Computed values

Within PBE0@PBE, a (110)-oriented zinc-blende CdSe surface (space group F-43m, #216) (10.8 Å film) is found to have a calculated E_g (direct) of 2.687 eV. In the lab, bulk CdSe (zincblende, F-43m) shows a band gap of 1.7 eV (300 K).